DFT results

With PBE+D3(BJ), we obtain for monoclinic Bi3SbTe6 (Pm) a calculated minimum direct energy gap of 0.173 eV. With DFT (LDA), we obtain for the (10-10) surface of InAlO3 (P63/mmc) (5.6 Å film) a calculated bandgap of 1.45 eV. With DFT (LDA), we obtain for the (010) surface plane of orthorhombic FeCoNi (Imm2) (film 3.5 angstroms in thickness) (remark: doubtful) a N(E) within ~0.2 eV of EF of 1.572 states/eV per atom and an electron spin polarization in an energy window around EF of -66.64 %. Calculations on a sheet of WMoS3Se (Cm) (2 layers) with hybrid DFT (HSE06) (remark: doubtful) yield an electron affinity (EA) of 3.50 eV. With PW91, we obtain for In4Al3GaP6As2 (Pm) an effective mass of electrons of 0.07 m_0. Calculations on the (0001) surface of Rh3Si2 (P-3m1) (5.0 Å film) with optB88-vdW yield a N(E) within ~0.2 eV of EF of 0.579 states/eV per atom. Calculations on a neutral missing Ti atom in monoclinic TiAl3 (C2/m) (24-atom supercell, Ti-rich conditions) with DFT-PBEsol yield a formation energy E_f of 2.24 eV. Calculations on the (001) surface plane of B1 SiC (film 12.2 angstroms in thickness) with DFT (r2SCAN) (remark: doubtful: it includes the strain energy of another functional's geometry) yield a surface energy σ of 1.46 J/m^2. Experiment gives SiC (hexagonal, P63mc) a mean surface energy of 3 J/m².